{"compound": "gas-phase ion-pair formation e⁻ + BCl(NMe2)2 → BCl(NMe2)⁻ + NMe2⁺ (rearranged) + e⁻", "method": "ωB97M-V//ωB97X-D3(BJ)", "remark": "not checked against measurements", "thermochemical onset at 0 K [eV]": 9.94}
{"compound": "gas-phase dissociative ionization e⁻ + SbMe2(NEt2) → SbMe(NEt2)⁺ + CH3 + 2 e⁻", "method": "B2GP-PLYP-D3(BJ)//ωB97X-D3(BJ)", "remark": "not checked against measurements", "thermochemical onset at 0 K [eV]": 8.50}
{"compound": "gas-phase ion-pair formation e⁻ + SeMe(OSiMe3) → Se(OSiMe3)⁻ + CH3⁺ + e⁻", "method": "B2GP-PLYP-D3(BJ)//ωB97X-D3(BJ)", "remark": "not checked against measurements", "thermochemical onset at 0 K [eV]": 10.28}
{"compound": "the gas-phase dissociative electron attachment e⁻ + Sn(nBu)Cl2 → SnCl2⁻ + nBu", "method": "CCSD(T)//ωB97X-D3(BJ)", "remark": "not checked against measurements", "thermochemical onset at 0 K [eV]": -0.68}
{"compound": "reaction NbCl5(OH2)(g) + e⁻ → NbCl5⁻(g) + H2O⁺(g) + e⁻", "method": "CCSD(T)//ωB97X-D3(BJ)", "remark": "not checked against measurements", "thermochemical onset at 0 K [eV]": 9.96}
{"compound": "gas-phase dissociative electron attachment e⁻ + SbMe2(OSiMe3) → SbMe(OSiMe3)⁻ + CH3", "method": "CCSD(T)//ωB97X-D3(BJ)", "remark": "not checked against measurements", "thermochemical onset at 0 K [eV]": 1.33}
{"compound": "gas-phase dissociative ionization e⁻ + SbH(tBu)2 → SbH(tBu)⁺ (rearranged) + tBu + 2 e⁻", "method": "CCSD(T)//ωB97X-D3(BJ)", "remark": "not checked against measurements", "thermochemical onset at 0 K [eV]": 9.66}
{"compound": "the gas-phase dissociative ionization e⁻ + ZrCl4(AsH3) → ZrCl3(AsH3)⁺ + Cl + 2 e⁻", "method": "CCSD(T)//ωB97X-D3(BJ)", "remark": "not checked against measurements", "thermochemical onset at 0 K [eV]": 11.16}
{"compound": "gas-phase dissociative electron attachment e⁻ + Ge(OH)(iPr-amd) → Ge(OH) + iPr-amd⁻", "system": "iPr-amd: N,N'-diisopropylacetamidinato", "method": "ωB97M-V//ωB97X-D3(BJ)", "remark": "not checked against measurements", "thermochemical onset at 0 K [eV]": 1.81}
{"compound": "gas-phase ion-pair formation e⁻ + SbMe2(NHtBu) → SbMe2⁻ + NHtBu⁺ (rearranged) + e⁻", "method": "PBE0-D3(BJ)//ωB97X-D3(BJ)", "remark": "not checked against measurements", "thermochemical onset at 0 K [eV]": 6.61}
{"compound": "the gas-phase ion-pair formation e⁻ + MgCp(vinyl) → Mg(vinyl)⁺ + Cp⁻ + e⁻", "method": "B2GP-PLYP-D3(BJ)//ωB97X-D3(BJ)", "remark": "not checked against measurements", "thermochemical onset at 0 K [eV]": 8.49}
{"compound": "gas-phase dissociative ionization e⁻ + Fe(acac)3 → Fe(acac)2⁺ + acac + 2 e⁻", "system": "acac: acetylacetonato", "method": "B2GP-PLYP-D3(BJ)//ωB97X-D3(BJ)", "remark": "not checked against measurements", "thermochemical onset at 0 K [eV]": 9.06}